Computed values

Calculations on S on O's site next to interstitial Cu in monoclinic HfO2 in P21/c (charge +1, on the O site with 3 Hf at 2.04 to 2.14 Å) with r²SCAN (remark: such values missed their lab check, which had only other elements; the frozen core may make Hf's shifts 10 to 20% too large) yield a Hf 4f XPS binding energy shift from the pristine host (initial-state approximation, one atom 2.3 Å away from the defect center) of 0.14 eV, a Hf 4f XPS binding energy shift from the pristine host (initial-state approximation, one atom 2.4 Å away from the defect center) of 0.13 eV, a Hf 4f XPS binding energy shift from the pristine host (initial-state approximation, one atom 2.5 Å away from the defect center) of 0.41 eV, a Hf 4f XPS binding energy shift from the pristine host (initial-state approximation, one atom 3.6 Å away from the defect center) of 0.20 eV and a Hf 4f XPS binding energy shift from the pristine host (initial-state approximation, one atom 4.0 Å away from the defect center) of 0.32 eV.